PET-OMat-S (machine-learned potential) run on AlBN2, Si substituting for B in a sheet, 1 in 8 finished: ΔE_sub = 0.58 eV
PET-MAD-S 1.6 (machine-learned potential) run on Zn6S5Se in Cm, no. 8, neutral H interstitial defect (H_{i}), pure-element reservoirs, 24-atom supercell finished: formation energy E_f = 1.96 eV
PBE run on D1a WNi4(110), 8.0 Å thick film finished: density of states N(E) averaged over approximately EF ± 0.2 eV = 1.160 states/eV per atom
PBEsol run on Ti2CrN3 in P-3m1, (10-10) surface, 5.1 Å film (remark: doubtful: the result may have an error that comes from the set-up or the analysis) finished: largest on-site spin moment = 0.720 μB